DFT results

With DD-PBE0, we obtain for hydrogen interstitial (H_i) in low-density amorphous InGaZnO4, density 5.53 g/cc (mean over samples, Fermi level at the conduction band minimum, against ½H2) (remark: a learned potential made the glass; not checked against measurements) an E_form (q = +1, most stable site) of -0.57 eV and a formation energy E_f at the most favorable site for charge -1, with the -1 state restricted to the hydride of -0.02 eV.